Calculated properties

With HSE06 hybrid DFT, we obtain for the (100) surface of Sc5GeTe4 in I4/m (18.2 Å film) a density of states N(E) averaged over approximately EF ± 0.2 eV of 0.375 states/eV per atom.

Calculations on a (10-11) slab of hcp aluminium in P6_3/mmc (15.3 Å film) with DFT (PBEsol) yield a density of states N(E) averaged over approximately EF ± 0.2 eV of 0.407 states/eV per atom.

With HSEsol, we obtain for a (100) slab of Pt-Sn compound Pt2Sn in I4/mmm (7.8 Å film) a density of states N(E) averaged over approximately EF ± 0.2 eV of 0.467 states/eV per atom.

With r2SCAN meta-GGA, we obtain for a (101) slab of Ir-Au-Sn compound IrAuSn4 in P4/mmm (3.8 Å film) (remark: doubtful) a density of states N(E) averaged over approximately EF ± 0.2 eV of 0.758 states/eV per atom.

Calculations on the (11-20) surface of Ta2AlC in R3m (7.7 Å film) with HSE06 hybrid DFT yield a density of states N(E) averaged over approximately EF ± 0.2 eV of 0.367 states/eV per atom.

Calculations on a slab model of the (001) surface of titanium germanide (TiGe) (about 9 Å thick) with HSE06 hybrid DFT yield a density of states N(E) averaged over approximately EF ± 0.2 eV of 0.214 states/eV per atom.

With GAM, we obtain for a (11-20) slab of titanium niobium aluminum nitride (TiNbAlN) in P-6m2 (4.5 Å film) a density of states N(E) averaged over approximately EF ± 0.2 eV of 0.722 states/eV per atom.

With DFT (PBEsol), we obtain for a (10-10) slab of Zr-Ni-In-Ga compound Zr2Ni4InGa in P-3m1 (10.8 Å film) a density of states N(E) averaged over approximately EF ± 0.2 eV of 0.720 states/eV per atom.

With DFT (PBEsol), we obtain for a (010) slab of tungsten aluminum oxide (WAlO4) in Cmmm (6.6 Å film) a density of states N(E) averaged over approximately EF ± 0.2 eV of 0.450 states/eV per atom.

Calculations on the (11-20) surface of Zr4CSb2As in P-3m1 (9.0 Å film) with r2SCAN meta-GGA yield a density of states N(E) averaged over approximately EF ± 0.2 eV of 0.447 states/eV per atom.

Calculations on the (010) surface of AlCu in P21/m (6.0 Å film) with r2SCAN meta-GGA yield a density of states N(E) averaged over approximately EF ± 0.2 eV of 0.432 states/eV per atom.

Calculations on a (001) slab of scandium digermanide in Cmcm (7.6 Å film) with r2SCAN meta-GGA yield a density of states N(E) averaged over approximately EF ± 0.2 eV of 0.498 states/eV per atom.

With TM, we obtain for titanium aluminum nitride (TiAl3N4) in I4/mmm a density of states N(E) averaged over approximately EF ± 0.2 eV of 0.282 states/eV per atom.

Calculations on a (101) slab of Y-Pd-In compound Y5Pd4In in P4/mmm (13.7 Å film) with rev-vdW-DF2 yield a density of states N(E) averaged over approximately EF ± 0.2 eV of 0.616 states/eV per atom.

Calculations on a (10-11) slab of Au-Ag-Zn compound Au2AgZn4 in R-3m (3.7 Å film) with HSEsol yield a density of states N(E) averaged over approximately EF ± 0.2 eV of 0.249 states/eV per atom.

Calculations on the Zr-Ga-Al compound ZrGa2Al in I-4m2 with HSE06 hybrid DFT yield a density of states N(E) averaged over approximately EF ± 0.2 eV of 0.239 states/eV per atom and a mean Fermi velocity ⟨vF⟩ of 8.538 10⁵ m/s.